Calculated properties

| Crystal | Space group | Theory | Remark | Mean atomic volume [A^3/atom] |
|---|---|---|---|---|
| PtZrP$_2$ | P4/nmm | SevenNet-0 (machine-learned potential) | - | 16.5 |
| L10 PdFe | - | CHGNet 0.3.0 (machine-learned potential) | doubtful: it relaxed to a cell whose proportions differ from the given one's by over 8% | 13.9 |